Crystal	Space group	Functional	Remark	Result
Nd7MnBr12	R-3	r²SCAN+rVV10	4f levels left out	energy above hull (E_hull) 36 meV atom⁻¹; mass density 4.99 g/cm³; net magnetisation without the 4f contribution 0.00 μB per formula unit
La2O12S3	C2/c	r²SCAN	-	second-order elastic constant C44 15.8 GPa; second-order elastic constant C55 31.0 GPa; second-order elastic constant C66 22.8 GPa; second-order elastic constant C15 3.7 GPa; second-order elastic constant C25 5.8 GPa; second-order elastic constant C35 -10.1 GPa